yttrium niobium oxide (Y3NbO7) (Pnma)
functional: DFT-LDA
remark: doubtful: it includes the strain energy of another functional's geometry
formation energy: -3.77 eV/atom

ordered PbZnSe0.5Te1.5 (P3m1)
functional: rev-vdW-DF2
formation energy: -0.20 eV/atom